Computed values

orthorhombic AlGaN2(010) [wurtzite (10-10)]/monoclinic As2Te3(100) heterointerface
functional: r²SCAN+rVV10 with HSE06 band edges
valence offset (film less substrate): -1.46 eV
conduction offset (film less substrate): 2.26 eV

Na(110) on Ta-ended TaN(0001) (tungsten carbide structure)
functional: r²SCAN+rVV10
work of separation: 1.62 J/m²
work of adhesion (at most twice the metal's surface energy): 0.526 J/m²
contact angle: 0 degrees
spacing: 2.86 Å

RuAl(110) on top of ZrO2(001) (tetragonal zirconia structure)
functional: r²SCAN+rVV10 with HSE06 band edges
electron barrier: 1.40 eV

tetragonal ZrH2(112) on top of ferroelectric orthorhombic ZrO2(100)
functional: r²SCAN+rVV10
remark: this method failed a lab check: work of separation
work of separation: 1.42 J/m²

R32 Ni3S2(01-12) on P42/mnm Bi2MgO6(110)
functional: r²SCAN+rVV10
shortest distance across: 1.81 Å
interface dipole: -1.96 eV

bilayer with GaSe on top of MoSi2N4
functional: r²SCAN+rVV10 with HSE06 band edges
remark: this method failed a lab check: barrier for holes
hole barrier from the lower sheet into the upper: 0.334 eV

Cu3Au(111) on top of LaAlO3(10−10) (rhombohedral perovskite structure)
functional: r²SCAN+rVV10 with HSE06 band edges
electron barrier: 2.04 eV

trigonal SrZn2As2(10-11) covered by orthorhombic RuB2(110)
functional: r²SCAN+rVV10 with HSE06 band edges
remark: this method failed a lab check: a barrier's change between two metals on one substrate
electron barrier: 0.662 eV
hole barrier: 0.425 eV

pyrochlore Bi2Ir2O7(110) on top of tetragonal InGaAs2(100) [zincblende (110)]
functional: r²SCAN+rVV10
shortest distance across: 1.92 Å
interface dipole: -0.209 eV

trigonal Te(10-10)/hexagonal MoTe2(0001) heterointerface, coincidence cell 2
functional: r²SCAN+rVV10 with HSE06 band edges
valence offset (film less substrate): 0.534 eV
conduction offset (film less substrate): -0.263 eV

bilayer with LaOI on top of WTeSe
functional: r²SCAN+rVV10
binding energy: 13.0 meV/Å²
spacing: 3.66 Å
interface dipole: -0.0886 eV

Ir3Zr on amorphous Al2O3
functional: r²SCAN
remark: a learned potential made the glass
work function of the parted electrode: 3.94 eV
unrelaxed work of separation: 2.35 J/m²